Calculated properties

crystal	theory	equilibrium interface separation d_eq [Å]
B₂O₃ (011̄1) covered by Cu (001)	r2SCAN+rVV10	2.31